Computed values

With HSE06, we obtain for the (010) orthorhombic Ni2CoMoSi5 surface (Imm2) (d_slab = 3.8 Å) (remark: doubtful: it includes the strain energy of another functional's geometry) a specific surface energy of 1.78 J m⁻². With PBEsol+D3(BJ), we obtain for the (11-20) 3R-AlCuO2 surface (d_slab = 10.0 Å) a calculated band gap of 1.64 eV. With PBEsol, we obtain for a two-dimensional structure of rhombohedral TiHf2Te6 (R-3) (1L) a calculated band gap of 0.00 eV. With PBEsol, we obtain for monoclinic Au5Fe (C2/m) a formation energy from the elements of 0.09 eV/atom.